DFT results

[r2SCAN] Ga1 La2 Ni1 Si2 [No. 44]: magnetization M = 0.00 μB/atom
[r2SCAN+rVV10 with HSE06 band edges] SnSe₂(0001) (P3̄m1)/La₂O₃(0001) (P3̄m1) heterostructure: valence-band offset (SnSe₂ minus La₂O₃) = -0.195 eV, conduction-band offset (SnSe₂ minus La₂O₃) = -4.20 eV